Calculated properties

Calculations on trigonal ordered W0.5Mo0.5S0.5Se1.5 (space group P3m1) (uniaxially strained by +2% along [11-20]) with PBE+D3(BJ) (remark: doubtful) yield an effective mass of electrons of 0.73 mₑ.
With r²SCAN+D3(BJ), we obtain for orthorhombic ordered W0.25Mo0.75S2 (space group Pmm2) ((010) in-plane biaxial strain of +0.75%) an effective mass of electrons of 0.62 mₑ.
Calculations on rhombohedral ordered Mg0.4Cd0.2Zn0.4O (space group R3m) with SCAN yield an effective mass of electrons of 0.26 mₑ.
Calculations on tetragonal KSrCl3 (space group P4/mbm) with PBE+D3+SOC yield an effective mass of electrons of 0.46 mₑ.
Calculations on tetragonal ordered Hf0.75Zr0.25O2 (space group P-4m2) (+2.4% biaxial strain in (001), no Poisson relaxation) with LDA yield an effective mass of electrons of 0.83 mₑ.
With LDA, we obtain for rhombohedral MoSeTe (space group R3m) ([1-100], [0001] shear strain component = +4.5%) (remark: doubtful) an effective mass of electrons of 0.52 mₑ.
With PW91, we obtain for orthorhombic Y3In5N8 (space group Cmm2) (in the unit cell of Y3Sc5N8) an effective mass of electrons of 0.20 mₑ.
With LDA, we obtain for ScGe2SbSe5 (space group P3m1) (remark: doubtful) an effective mass of electrons of 0.56 mₑ.
With PBEsol, we obtain for orthorhombic ordered Ge0.25Si0.75O2 (space group Cmmm) ((001) in-plane biaxial strain of +0.8%) an effective mass of electrons of 0.41 mₑ.
With LDA, we obtain for rhombohedral ordered Sn0.5Ge0.5Se0.5Te0.5 (space group R3m) an effective mass of electrons of 0.27 mₑ.
With LDA, we obtain for orthorhombic germanium monosulfide ((100) in-plane biaxial strain of -0.5%) an effective mass of electrons of 0.24 mₑ.
With optB88-vdW, we obtain for monoclinic Nb2O5 (niobium pentoxide) (space group P2_1/m) (uniaxially strained by -1.2% along [100]) (remark: doubtful) an effective mass of electrons of 1.03 mₑ. When Nb2O5 (α) is measured, the electron mass is 4 m_e (oxygen-deficient, n-type, Seebeck effect).